Calculated properties

TiMo2Zr6N3 (C2/m) was studied in r2SCAN+D3(BJ)-ATM, where its theoretical E_gap equals 0.00 eV.
AgAlS2 (P3m1) was studied in AM05, where its theoretical E_gap equals 1.69 eV. As measured, AgAlS2 (chalcopyrite, I-42d) has a band gap of 3.13 eV.
HfRhPdZn (I-4m2) (on the lattice of HfRhNiZn) was studied in hybrid DFT (HSE06), where its theoretical E_gap equals 0.00 eV.
Ca2PtSe (R-3m) (constrained to the Ba2PtSe lattice) was studied in hybrid DFT (HSE06), where its theoretical E_gap equals 1.49 eV.
In8Bi3P5 (I-4m2) was studied in DFT (r2SCAN), where its theoretical E_gap equals 0.00 eV.
FeTaO4 (F222) was studied in hybrid DFT (HSE06), where its theoretical E_gap equals 3.55 eV.
Within HSEsol, SnVS3Se (P3m1) is found to have a theoretical E_gap of 0.00 eV.
Within LC-ωPBE, Cu2CdGeS3Se (Cm) is found to have a theoretical E_gap of 6.22 eV.
Within hybrid DFT (HSE06), Cs2SrCdCl6 (Fm-3m) (under biaxial strain of +1.6% in the (110) plane, other dimensions fixed) is found to have a theoretical E_gap of 5.38 eV.
La4NiAl3 (Pmm2) (on the lattice of La4NiGa3) was studied in r2SCAN+rVV10, where its theoretical E_gap equals 0.00 eV.
wolframite-type ScTaO4 was studied in hybrid DFT (HSE06), where its theoretical E_gap equals 5.83 eV.
MgInAlTe4 (I-4) (under uniaxial strain of -1% in the [100] direction) was studied in DFT-PBEsol, where its theoretical E_gap equals 1.24 eV.
Within DFT (LDA), Sr2ZnO3 (Immm) is found to have a theoretical E_gap of 2.18 eV.
Within hybrid DFT (HSE06), ScAuO2 (R-3m) ((0001) biaxial strain, ε = +1%) is found to have a theoretical E_gap of 3.07 eV.
ordered ZrAl0.5In0.5 (I4/mmm) was studied in hybrid DFT (HSE06), where its theoretical E_gap equals 0.00 eV.
Within r2SCAN-L, VTaC2 (R-3m) (on the lattice of HfTaC2) is found to have a theoretical E_gap of 0.00 eV.